Computed values

| Crystal | System | Method | Remark | Result |
|---|---|---|---|---|
| aqueous conversion of [Fe(CH5N)(H2O)5]³⁺ (octahedral, sextet, ligand bound by 1 amine N) to [Fe(CH5N)(H2O)6]³⁺ (pentagonal bipyramidal, sextet, ligand bound by 1 amine N) | balanced by liquid water; ligand, in any protonation state: methylamine | PBE0-D3(BJ)/SMD//B3LYP-D4 with no outer waters | not checked against measurements | standard Gibbs free energy change at 25 °C 43.6 kJ/mol |
| (100)-oriented Si slab with a 2×1 reconstruction and every dimer atom singly terminated by F | one impact of a neutral 35 eV Ar atom, incident along the normal, aimed at a point 0.1 Å from the highest Si atom, on a line that passes 0.59 Å from F 1.5 Å above the top and 0.10 Å from Si at the top, slab at 0 K, at the moment of the greatest force on the projectile | PBEsol on r2SCAN geometries | not checked against measurements; one trajectory, not a mean | potential energy relative to the slab at rest and the projectile at infinity 10.94 eV |